Simulation summary

Q: What does HSE give for Mg3(BO3)2 (trimagnesium diborate) [No. 58]?
A: The calculated direct gap Eg^dir is 7.75 eV.

Q: What does HSE give for CuFe2O4 [P4122]?
A: The calculated direct gap Eg^dir is 3.13 eV.

Q: What does r²SCAN give for LaRhGeO5 [Pbam]?
A: The calculated direct gap Eg^dir is 1.21 eV.

Task: estimate the r2SCAN+rVV10 result for Ba7 Cd2 Te8 [No. 166].
Answer: calculated direct gap Eg^dir 0.90 eV